First-principles data

formula  functional  vacuum level relative to the conduction band minimum [eV]
Si(111) surface with 2/3 ML of H and 1/3 ML of Cl at a strain of −3%  VASP (HSE06)  4.43